First-principles data

Calculations on a (10-10)-oriented ZrPo surface [P63/mmc, No. 194] (9.8 Å film) with HSE yield a work function Φ of 3.68 eV.
Calculations on Ge at the Cu position (Ge_Cu) in cuprite (cuprous oxide) (6.25% Ge) with r²SCAN (remark: doubtful: the moment doesn't fit the electron count, so bands are partly filled on this k-mesh) yield a total spin moment ms of the cell of 0.852 μ_B and a maximum local spin moment of 0.112 μ_B.
Calculations on La2Pd6Sn [P-3m1, No. 164] with HSE yield an average DOS within approximately ±0.2 eV of the Fermi level of 0.485 states/eV per atom.
Calculations on Pb substituting for Ga in Ti4GaGeN2 [P-6m2] (1 in 4) with DFT-LDA yield an average DOS within approximately ±0.4 eV of the Fermi level of 0.532 states/eV per atom.